Calculated properties

ScMgTl(112̄0) slab [P6₃/mmc, #194] / r2SCAN / work function φ 3.93 eV
YPb₂(001) slab [Cmcm, #63] / r2SCAN / work function φ 3.68 eV
MgRuSi [Pnma], (101) surface / r2SCAN / work function φ 3.79 eV
ZrPt [Cmcm], (111) surface / r2SCAN / work function φ 3.95 eV
Ag₃Al(111) slab [Pm3̄m, #221] / r2SCAN / work function φ 4.63 eV
Pd₂ZnAl₂(011̄1) slab [P3̄m1, #164] / r2SCAN / work function φ 4.37 eV
LaMgAl [Imma], (011) surface / r2SCAN / work function φ 2.88 eV
NbOsIr₂(101) slab [P4/mmm, #123] / r2SCAN / work function φ 4.52 eV